Compound & Space group & Theory & Result \\
\hline
IrRuNiV & Pmmm & DFT-r2SCAN & principal component of the electric field gradient at the vanadium site -1.54 ×10²¹ V/m²; quadrupole asymmetry parameter for vanadium 0.14; V quadrupolar coupling constant C_Q (absolute value) 1.94 MHz; frequency of the uppermost V NQR line 0.415 MHz; principal component of the electric field gradient at the nickel site -0.71 ×10²¹ V/m²; quadrupole asymmetry parameter for nickel 0.49 \\
ZrGaAcO₅ & C2/c & DFT-r2SCAN & ⟨V_Bader⟩(Ga) 9.0 Å³; ⟨V_Bader⟩(Ac) 21.8 Å³; ⟨V_Bader⟩(Zr) 10.0 Å³; ⟨V_Bader⟩(O) 15.0 Å³ \\
FeIr2Zn & C2/m & DFT-r2SCAN & abs(m_spin) on Fe (SOC) 3.20 μB; abs(m_spin) on Ir (SOC) 0.32 μB; total m_s (with SOC) 3.75 μB per formula unit \\
In₉Sr₅ & R3̄m & DFT-r2SCAN & volume per atom 30.3 Å3/atom \\